We ran DD-PBE0 on HSE06 geometries on a complex of S at a substitutional site and a lattice vacancy in carbon (C) (space group Fd-3m, #227) (charge -1, spin 1/2, about D3d symmetry, nucleus: C with 4 C at 1.54 to 1.55 Å, 3.18 Å from the atom with the most spin, mean of 6 alike) and found that its isotropic ¹³C hyperfine coupling a is 6.97 MHz, its axial ¹³C hyperfine coupling b (A∥ = a + 2b) is 0.49 MHz and its net spin on the atom (in its Voronoi cell) is 0.004 electrons.